When rhombohedral magnesium aluminum bismuth oxide Mg₂AlBiO₆ (R3) is calculated with HISS, the theoretical largest gap near EF is 3.832 eV and the theoretical energy separation between the highest filled and lowest empty states is 3.825 eV.

When Pb substituting for Au in tetragonal AuK₅O₂Te (P4/mmm) (substitution level 1/4) is calculated with HSE06 (remark: doubtful), the theoretical largest gap near EF is 1.105 eV.